Formula, Symmetry, Theory, Result
Mn24 Ni5, "C2, no. 5", r2SCAN, nearest neighbours (Mn–Mn) 2.24 Å; nearest neighbours (Mn–Ni) 2.54 Å
Cl6 H2 Rh1, "C2/c, no. 15", r2SCAN+rVV10, nearest neighbours (H–Cl) 1.30 Å; nearest neighbours (Rh–Cl) 2.25 Å